CaTi2O4 (space group Cmcm), +1% biaxial strain in the (001) plane by r²SCAN → calculated electronic band gap 0.00 eV
H5ScSn (space group Immm) by r²SCAN → average volume per atom 13.0 Å3/atom